Within r²SCAN, a neutral Hf-site vacancy in Hf$_{2}$Zr$_{2}$Al$_{3}$ (Cmmm) (cell size N$_{atoms}$ = 28) is found to have an average nearest-neighbor outward relaxation at the defect site of -0.017 Å and a largest host-atom relaxation distance of 0.390 Å. A neutral Pt antisite on the Zr site in ZrMnPt$_{2}$ (I4/mmm) (cell size N$_{atoms}$ = 32) was studied in r²SCAN, where its average nearest-neighbor outward relaxation at the defect site equals -0.052 Å and its largest host-atom relaxation distance equals 0.174 Å.